crystal & space group & case & theory & remark & result \\
\hline
aqueous [Fe(OH)(H2O)5]⁺ & - & octahedral, quintet & B3LYP-D4/C-PCM with no outer waters & - & highest harmonic wavenumber 3835 cm-1 \\
(101) surface of α-cristobalite SiO₂ with a single-silanol density of 4.9 nm⁻² & - & etch step (*O)3Si(CH3) + H(g) → (*O)3Si(CH2•) + H2(g) (H• taking H), periodic slab with a lateral area of 1.63 nm² & HSE06-D3(BJ)//r²SCAN+rVV10 with a ωB97M-V cluster correction & r2SCAN+rVV10 missed its lab check on barriers; semilocal DFT tends to lower or remove radicals' barriers & activation barrier (from the adsorbed state) 0.51 eV; transition-state energy (relative to the separated reactants) 0.49 eV; reverse barrier (from the adsorbed products) 0.52 eV; overall barrier (largest rise from any state to a later one, desorption included) 0.51 eV \\
a free-standing (100) film of 8 cation layers cut from tetragonal (P42/nmc) Hf0.5Zr0.5O2 & - & indexed on a 3.6 × 3.6 × 5.2 Å cell, Hf and Zr in alternate planes, with 3 H2O taken up on each face per 37 Å² cell & LDA on r²SCAN+rVV10 geometries & the same calculation in r2SCAN+rVV10 missed its lab check; it may have no barrier to the lower form; only metastable & surface energy (mean of both faces, relative to the crystal and free H2O at 0 K) -0.52 J/m2 \\
ZrSiO₄ & I4₁/amd & vacancy on the zirconium sublattice (V_Zr), charge -3, spin 1/2, about Cs symmetry, nucleus: Si with 4 O at 1.60 to 1.69 Å, 1.69 Å from the atom with the most spin & HSE06 & this charge is never the stable one; the state is in doubt; the isotropic part lacks core polarization & principal ²⁹Si hyperfine value (smallest in size) 30.9 MHz; principal ²⁹Si hyperfine value (middle in size) 33.5 MHz; principal ²⁹Si hyperfine value (largest in size) 34.3 MHz \\
aqueous-phase reaction between OH⁻ and SiH₂(OH)–OSiH₃ (hydrogen silsesquioxane cluster model) that breaks the Si–O bond & - & associative pathway, 3 additional explicit waters, etchant concentration 1 mol/L & PBE0-D3(BJ)/SMD//B3LYP-D4 & this method missed its lab check & Gibbs energy barrier at 25 °C (largest rise from the reactants or any minimum reached first) 48.7 kJ/mol; log10 of the Eyring rate per bond in s⁻¹ (25 °C, 1 mol/L of etchant) 4.3 \\
gas-phase dissociation GaMe(OH)2 → Ga(OH)2 + CH3 & - & - & CCSD(T)//ωB97X-D3(BJ) & not checked against measurements & bond dissociation energy at 0 K 3.30 eV \\
amorphous SiCN:H dielectric whose H atomic fraction is 39% (represented by Si₃₆N₂₂C₂₈H₅₄) & - & reaction Si-CH3 + NH3 → Si-NH2 + CH4 of one molecule with one Si-CH3 bond, one site picked for a low-lying TS, d(Si–C) = 1.86 Å, attacked Si bound to 2 N + 2 C, leaving C to 3 H + 1 Si, ∠Si–C–X = 110°, 111°, 112° & transition-state theory on r²SCAN+rVV10 & not checked against measurements; the glass is a bond-switching model; no tunnelling or back reaction & log10 of the prefactor in s⁻¹ (including the zero-point term, 900 °C) 11.5 \\
adsorbate-free Si(100) with p(2×2) dimer buckling & - & Si2H6 adsorbed, lateral cell area: 1.18 nm² & transition-state theory on rev-vdW-DF2//r²SCAN+rVV10 & this method missed its lab check on desorption & Arrhenius activation energy of molecular desorption (250 °C) 0.51 eV; log10 of the rate constant of molecular desorption in s⁻¹ (150 °C) 9.7; log10 of the rate constant of molecular desorption in s⁻¹ (250 °C) 10.9; log10 of the rate constant of molecular desorption in s⁻¹ (350 °C) 11.6; log10 of the rate constant of molecular desorption in s⁻¹ (450 °C) 12.2 \\
diffusion of the O vacancy along the (01-12) twin boundary in corundum Al2O3 & - & charge 0 & GGA-PBEsol & not checked against measurements; not relaxed in its magnetic state; a lower path may exist & migration barrier (along [2-1-10]) 3.47 eV; migration barrier in the easiest direction minus the bulk's -0.69 eV; migration barrier in the easiest direction minus the bulk's, plus the segregation energy -0.81 eV \\
dissociation of adsorbed cyclo[CH₂CH₂CHCHCH] into adsorbed CpH and H on the Al/Rh-terminated RhAl(110) surface & - & - & harmonic transition-state theory on RPBE//rev-vdW-DF2 & - & log10 of the forward rate constant in s⁻¹ (200 °C) 7.2; log10 of the forward rate constant in s⁻¹ (300 °C) 8.3; log10 of the forward rate constant in s⁻¹ (400 °C) 9.1; log10 of the backward rate constant in s⁻¹ (300 °C, per site at unit coverages) 5.8 \\
amorphous InGaZnO4 & - & O atom (neighbours Ga at 2.02 Å (which has 5 O), In at 2.06 Å (5 O), In at 2.12 Å (5 O), Zn at 2.40 Å (5 O); 2.55 Å from the defect) at an O vacancy holding two H (charge 0; as two H on metals; the missing O was bonded to 1 In, 1 Ga and 1 Zn; nearest metals Ga at 1.8 Å, Zn at 2.2 Å, In at 2.3 Å, Zn at 2.8 Å and Ga at 3.6 Å) & LAK ΔSCF on r²SCAN geometries & not checked against measurements; a learned potential made the glass; includes a lasting rearrangement of the glass & core-level O 1s binding-energy shift (relative to its element's mean in the defect-free film) -0.57 eV \\
decomposition of adsorbed SiH₃OC(CH₃)(CHC(CH₃)(O)) to adsorbed SiH₂OC(CH₃)(CHC(CH₃)(O)) and an adsorbed hydrogen atom on the silicon-terminated (011) surface of IrSi (indexed with b < a < c) & - & - & harmonic transition-state theory on RPBE//rev-vdW-DF2 & the saddle has no imaginary mode on a rigid slab; it probably has a faster way to split; the saddle is mainly another motion than the bond's breaking & log10 of the backward rate constant in s⁻¹ (300 °C, per site at unit coverages) -5.7; log10 of the reaction probability per collision from the gas (300 °C) -7.2 \\
Si₄₄N₆₂H₂₆ model of a-SiN:H with 20% hydrogen content & - & reaction Si-H + CH3OH → Si-OCH3 + H2 of one molecule with one Si-H bond, at one 1.47 Å bond picked as typical, with the attacked Si bonded to H at 1.47, N at 1.70, N at 1.73 and N at 1.78 Å, and the leaving H to 1 Si, in the product & r²SCAN+rVV10 & the glass is a bond-switching model & Bader charge of the attacked Si 3.14 e; Bader charge of the molecule's O -1.44 e \\
gas-phase oxidative addition Ir(acac)(CO) + N2H4 → Ir(acac)(NH2)2(CO) & - & acac: acetylacetonate & transition-state theory with Eckart tunneling on r²SCAN-D4//ωB97X-D3(BJ) & the same calculation in ωB97M-V missed its lab check on rates; spin-contaminated; may be far slower at low pressure & log10 of the rate constant in cm³ molecule⁻¹ s⁻¹ (100 °C, high-pressure limit) -10.2; log10 of the rate constant in cm³ molecule⁻¹ s⁻¹ (200 °C, high-pressure limit) -11.0; log10 of the rate constant in cm³ molecule⁻¹ s⁻¹ (300 °C, high-pressure limit) -11.5; log10 of the rate constant in cm³ molecule⁻¹ s⁻¹ (400 °C, high-pressure limit) -11.8 \\
amorphous In-Ga-Zn oxide (In:Ga:Zn = 5:1:3) & - & O atom (bonded to 1 In, 1 Ga and 2 Zn; to 1 Ga and 2 Zn without the defect; 2.77 Å from the defect) at interstitial H (charge -1; as H on metal; nearest metals In at 1.8 Å, Ga at 2.0 Å, Ga at 2.6 Å, Zn at 2.8 Å and In at 3.4 Å) & r²SCAN & not checked against measurements; a learned potential made the glass; usually not the lowest form at this charge; without the cell's charged background, about 0.2 eV higher per unit of positive charge; with the core hole its sign may differ & initial-state O 1s binding-energy shift (relative to its element's mean in the defect-free film) -0.23 eV; initial-state O 1s binding-energy shift (relative to the same atom without the defect) 0.06 eV \\
bare Cu₂O(111) surface & - & ordered monolayer of the amine C6H7N (R-NH2 → RNH2*, R = phenyl) & r²SCAN+rVV10 on rev-vdW-DF2 geometries & not checked against measurements; a non-stoichiometric surface may be more stable; a small difference, which magnifies errors; at one density or more, not every molecule is bonded to the surface; at one density or more, includes a rearrangement of the surface & reaction energy per added molecule (on going from 3.23 to 4.84 per nm², negative if favourable) -0.6 eV \\
monoclinic (P21/c) HfO2 with Gd on 3.12% of the cation sites and F on 1.56% of the anion sites & - & stress-free, one quasi-random Hf31GdO63F cell & r²SCAN+rVV10 & not checked against measurements & energy relative to the polar Pca21 phase -39.6 meV per formula unit \\
polar orthorhombic (Pca21) Hf₀.₅Zr₀.₅O₂ with Al on 6.25% of the cation sites and Ta on 6.25% of the cation sites & - & (001) epitaxial film, -2% biaxial strain, alloy modeled by one Hf₁₄Zr₁₄Al₂Ta₂O₆₄ SQS & r²SCAN & not checked against measurements & lattice constant a 5.168 Å; lattice constant b 4.910 Å; lattice constant c 5.117 Å \\
bixbyite In2O3 & Ia-3 & S on O's site, net spin 0 μB at charge +6 and 1 μB at charge +5 & HSE06 & it has rearranged away from the named sites; the same atoms are lower as another defect; a lower electronic state was found; one charge is never the lowest (negative U); an unsure charge correction; from an extrapolated curve; such values missed their lab check & relaxation energy (charge +5, from the geometry of charge +6) 2.34 eV \\
Cr/1H-NbS₂ free-standing monolayer with one S2 double vacancy, both S atoms of a column removed (one Cr atom) & - & - & rev-vdW-DF2 & the same calculation in r2SCAN+rVV10 missed its lab check; a lower state that displaces an atom of the sheet isn't counted & binding energy (at its deepest site, against the free atom, positive if bound) 3.38 eV; energy relative to bulk Cr (at its deepest site) 0.96 eV; energy relative to an adatom on the pristine sheet (at its deepest site) 0.65 eV \\
gaseous ZrF3(OH)⁺ & - & doublet, cation of: trifluoro(hydroxo)zirconium & ωB97X-D3(BJ) & - & zero-point energy 0.456 eV; lowest harmonic wavenumber 56 cm-1; highest harmonic wavenumber 3628 cm-1 \\
an isolated pair of neutral Al and Se atoms & - & lowest electronic state found, relative to the separate atoms & scalar-relativistic ωB97M-V & not checked against measurements & interaction energy (2 Å apart) -3.339 eV \\
the reaction CHCHCHCHCC* + O* → CCHCHCHCC* + OH* on Cu(111) & - & - & harmonic transition-state theory on RPBE//rev-vdW-DF2 & - & log10 of the forward rate constant in s⁻¹ (200 °C, per site at unit coverages) 5.6; log10 of the forward rate constant in s⁻¹ (300 °C, per site at unit coverages) 7.0; log10 of the forward rate constant in s⁻¹ (400 °C, per site at unit coverages) 7.9; log10 of the backward rate constant in s⁻¹ (300 °C, per site at unit coverages) 2.5 \\
Zr₄Al₃ & P6/mmm & r2SCAN-optimized geometry & PBEsol + Boltzmann transport with a constant mean free path & the same calculation in r2SCAN missed its lab check; may not be converged & apparent carrier density from the size of the mean Hall coefficient at 295 K 1.75 ×10²² cm⁻³; Hall mobility at 295 K per nm of mean free path 2.21 cm²/(V s) \\
gas-phase ligand exchange IrCp(CO)2 + AlH3 → IrH(CO)2 + AlH2Cp & - & - & r²SCAN-D4//ωB97X-D3(BJ) & not checked against measurements; one step's saddle wasn't found in DFT & transition-state enthalpy at 298 K (relative to the separated reactants, singlet path, step 1 of 2) 26.5 kJ/mol \\
elementary step CHCHC(O)CHC* + * → CCHC(O)CHC* + H* on Ru(0001) & - & - & rev-vdW-DF2 & not checked against measurements & reaction energy (each species adsorbed separately) -0.28 eV \\
monoclinic HfO₂ & P2₁/c & indium-for-hafnium substitution (In_Hf), net magnetization 2 μB (q = +1), 1 μB (q = 0) & HSE06 & the same atoms are lower as another defect; from an extrapolated curve; such values missed their lab check & relaxation energy (charge +1, from the geometry of charge 0) 1.02 eV; Huang Rhys factor (charge +1, from the geometry of charge 0) 33 \\
LaRhZn & Pnma & r2SCAN structure, axes b < a < c & LAK & - & ballistic conductance per area (across the (001) plane) 0.236 ×10¹⁵ S/m²; ballistic conductance per area (across the (100) plane) 0.282 ×10¹⁵ S/m²; ballistic conductance per area (across the (010) plane) 0.397 ×10¹⁵ S/m²; ballistic conductance per area (across the (110) plane) 0.379 ×10¹⁵ S/m²; ballistic conductance per area (across the (101) plane) 0.280 ×10¹⁵ S/m²; ballistic conductance per area (across the (011) plane) 0.392 ×10¹⁵ S/m² \\
Si₀.₅Ge₀.₅(100)-p(2×2) (clean, asymmetric-dimer model) & - & C atom (bonded to 3 H and C) of intact adsorbed acetic acid, θ = 0.82 nm⁻² & r²SCAN ΔSCF on r²SCAN+rVV10 geometries & one random arrangement of the alloy; less sure, as electrons probably drifted into a level that the hole pulls down & core-level C 1s binding energy (from the vacuum level of the adsorbate-free surface, calibrated to one measured line) 291.37 eV \\
perovskite-phase KNbO₃ & - & (001) film at +3% biaxial strain, space group Amm2 & DD-PBE0 on r²SCAN+rVV10 geometries & not checked against measurements & theoretical band gap 4.03 eV \\
reaction Al(CH3CH(CH2)CH3)3Cl* + Ni(tmeda)Cl* → Ni(CH3CH(CH2)CH3)(tmeda)Cl* + Al(CH3CH(CH2)CH3)2Cl* on Al/Ni-terminated NiAl(110) & - & tmeda: tetramethylethylenediamine & RPBE//rev-vdW-DF2 & this method puts whole depositions too far uphill & reaction energy (each species adsorbed separately) -0.07 eV \\
P21/c HfO₂ with 6.25% of the cations replaced by Er, charge-balanced by O vacancies at 1.56% site concentration & - & Hf₃₀Er₂O₆₃ SQS supercell, one configuration, matched to the polar phase's (001) plane at 0% biaxial strain, own lowest-energy orientation & r²SCAN+rVV10 & - & density 10.101 g/cm³; effective polar phonon frequency 345 cm-1 \\